Computed values

Within r2SCAN with a full core hole, an O atom (neighbours Ga at 1.91 Å (which has 5 O), In at 2.11 Å (5 O), In at 2.15 Å (6 O); 2.41 Å from the defect) at an O vacancy (charge 0; the missing O was bonded to 1 In and 3 Ga; nearest metals Ga at 1.8 Å, Ga at 2.3 Å, Ga at 2.3 Å, In at 2.4 Å and Ga at 3.6 Å) in a-InGaZnO4 (broadening = 1 eV, energy calibrated to expt. ZnO peak) (remark: such values missed their lab check; a learned potential made the glass; it may ionize in a larger cell) is found to have an E_peak (O K-edge XAS, peak 5 of 5) of 544.9 eV.

dissociative ionization of gaseous GaH2(NiPr2) to GaH2⁺ + NiPr2 + 2e⁻ by electron impact was studied in B2GP-PLYP-D3(BJ)//ωB97X-D3(BJ) (remark: not checked against measurements), where its thermochemical onset at 0 K equals 10.44 eV.